Calculated properties

With SOGGA, we obtain for a MgNi4P2(11-20) slab (space group #166) (thickness t = 7.5 Å) a theoretical band-gap energy of 0.0 eV.
With r2SCAN+D3(BJ), we obtain for a 2D slab of Hf2NbSnS8 (space group #10) (1L nanosheet) a ⟨dNN⟩ of 2.509 angstrom, a thickness d from the bottommost to the topmost atom of 3.086 angstrom, a cell length a of 3.565 angstrom and a b-axis length of 12.54 angstrom.
With PBEsol, we obtain for Ni4Al (space group #74) a cell volume per atom of 11 Å³/atom.
Calculations on Pb6SnSe2Te5 (space group #107) with r2SCAN yield a cell length a of 4.551 angstrom and a lattice constant c of 45.11 angstrom.
Calculations on Sr2YSbO6 (space group R-3) with r2SCAN yield a theoretical band-gap energy of 4.8 eV.
With r2SCAN+D3(BJ)-ATM, we obtain for Au_{Pd} in Ba4PdAg3 (space group #25) (site fraction 1/4) a substitution energy E_sub of -0.4 eV.
Calculations on Ta3WMo4Ru4Pt4 (space group #71) with r2SCAN yield a formation energy from the elements of -0.3 eV per atom.
Calculations on Al substituting for Ge (10-fold site) in LaGe5 (space group Immm) (1 in 20) with HSE06 yield a substitution energy E_sub of -0.1 eV.
Calculations on Hg_{Cd} in BeCdGe2P4 (space group #82) (site fraction 1/5) with r2SCAN+D3(BJ)-ATM+SOC yield a substitution energy E_sub of 0.4 eV.
Calculations on an Y5Cu4Al(110) slab (space group #123) (thickness t = 7.3 Å) with PBEsol yield a mean density of states in a window of roughly ±0.2 eV centred on EF of 0.860 states/eV per atom.
Calculations on a SrInN(100) slab (space group #129) (thickness t = 5.8 Å) with r2SCAN yield a surface energy σ of 0.9 J m-2.
With PBEsol+D3, we obtain for Cu4SnSiSe2Te4 (space group #8) a theoretical band-gap energy of 0.0 eV.
With SG4, we obtain for a Ti2GeO6(010) slab (space group #15) (thickness t = 12.3 Å) an electron affinity (EA) of 3.2 eV.
With PBEsol+D3(BJ), we obtain for a Ga2PSb(110) slab (space group #122) (thickness t = 16.3 Å) a VBM depth below vacuum of 4.8 eV.
Calculations on a FrZnI3(010) slab (space group #36) (thickness t = 22.1 Å) with mBEEF yield a VBM depth below vacuum of 6.4 eV.
With SevenNet-l3i5+D3(BJ) (machine-learned potential), we obtain for neutral Va_{In} (site 4 of 5) in In5GaAs3Sb3 (space group #156) (relative to the pure elements, supercell of 36 atoms) a formation enthalpy of 2.2 eV.
With HISS, we obtain for a MgZn2O3(11-20) slab (space group #164) (thickness t = 6.0 Å) an electron affinity (EA) of 3.3 eV.
Calculations on B_{C} (4-fold site) in SnSi7C2Ge6 (space group #8) (site fraction 1/6) with MACE-MPA-0 (machine-learned potential) yield a substitution energy E_sub of -0.7 eV.
With PBEsol, we obtain for neutral Va_{Cs} in Cs2KIrH6 (space group #225) (relative to the pure elements, supercell of 40 atoms) a formation enthalpy of 2.9 eV.
Calculations on a neutral Zn vacancy (site 1 of 2) in MgZn3O4 (space group Cmcm) (32-atom cell) with LDA yield a total spin magnetic moment of the cell of 2 μ_B and a largest atomic spin magnetic moment of 0.333 μ_B.
With PET-MAD-S 1.6 (machine-learned potential), we obtain for neutral Ga_{Sb} in GaBAsSb (space group #25) (relative to the pure elements, supercell of 32 atoms) a formation enthalpy of -0.2 eV.
Calculations on a slab model of the (001) surface of Ta5Mo2 (~14 Å slab cut parallel to the {310} planes of the cubic parent structure) with vdW-DF2 yield a work function φ of 4.1 eV.
With r2SCAN, we obtain for the (100) surface of YGe3 (space group Cmcm) (10.0 Å film) a mean density of states in a window of roughly ±0.2 eV centred on EF of 0.587 states/eV per atom.
With PBEsol, we obtain for Fe2Si (space group #164) a cell length a of 3.883 angstrom and a lattice constant c of 4.775 angstrom. Measurements on it find a = 4.052 Å (hexagonal).
With PBEsol+D3(BJ), we obtain for a slab model of the (10-10) surface of Cs2LaAgI6 (≈7 Å thick, I → Cl substitution at the outermost I sites) a VBM depth below vacuum of 5.1 eV.
Calculations on a Pb4GeTe5(100) slab (space group #79) (thickness t = 15.0 Å) with HSE06 yield a theoretical band-gap energy of 1.4 eV.
Calculations on Ta_{W} in a sheet of WMoTe4 (site fraction 1/6) with r2SCAN yield a work function φ of 5.1 eV.
Calculations on a BaMg2As2(100) slab (space group #139) (thickness t = 17.2 Å) with HISS+SOC yield a theoretical smallest valence-to-conduction band gap at the same k-point of 1.127 eV.
With HSE06, we obtain for a neutral Nb-on-Rh antisite (site 1 of 4) in Nb3Rh7 (space group P-1) (30-atom cell) a mean density of states in a window of roughly ±0.4 eV centred on EF of 0.508 states/eV per atom.
Calculations on a Pb4SnS2Se3(010) slab (space group #8) (thickness t = 4.2 Å) with PET-OMat-S (machine-learned potential) yield a surface energy σ of 0.2 J m-2.
With LDA, we obtain for a 2D slab of W2STe3 (space group #6) (1L nanosheet) a mean density of states in a window of roughly ±0.2 eV centred on EF of 0.234 states/eV per atom.
With PET-OMat-S (machine-learned potential), we obtain for Nb2VIr5 (space group #38) a formation energy from the elements of -0.5 eV per atom.